Calculated properties

The Hf–Ti complex (HfAl–TiAl) in w-aluminum nitride (q = +1, S = 1/2, approximate Cs symmetry) was studied in DD-PBE0 on HSE06 geometries, where its total aluminum spin population equals 0.05 electrons, its total hafnium spin population equals 0.03 electrons, its total nitrogen spin population equals 0.10 electrons and its total titanium spin population equals 0.82 electrons.
The N–N complex (NO–NO) in theta-aluminum oxide [C2/m] (q = -1, S = 1/2, O site (3 Al neighbors, mean distance 1.79 Å) and O site (3 Al neighbors, mean distance 1.79 Å), near-C2h symmetry) was studied in r²SCAN on HSE06 geometries (remark: this charge is never the stable one), where its total aluminum spin population equals 0.01 electrons, its total nitrogen spin population equals 0.93 electrons and its total oxygen spin population equals 0.06 electrons.
Within DD-PBE0 on HSE06 geometries, Al on Si's site next to a vacancy of O in HfSiO4 [I41/amd] (charge 0, spin 1/2, about Cs symmetry) is found to have a total aluminum spin population of 0.41 electrons, a total hafnium spin population of 0.27 electrons, a total oxygen spin population of 0.31 electrons and a total silicon spin population of 0.01 electrons.
The Al–Al complex (AlLa–AlLa) in hexagonal lanthana [P-3m1] (spin-1/2 center with charge +1 and roughly C1 symmetry) was studied in PBEsol on HSE06 geometries, where its total aluminum spin population equals 0.00 electrons, its total lanthanum spin population equals -0.01 electrons and its total oxygen spin population equals 1.01 electrons.